{"formula": "Ca2 Mg1 O6 Zn3", "sg": "R3, #146", "case": "-3% biaxial strain in the (0001) plane, other dimensions held", "xc": "PBE", "electron effective mass m* [m0]": 0.27}
{"formula": "Ga2AlBAs4", "sg": "Cm", "xc": "LDA", "electron effective mass m* [m0]": 0.33}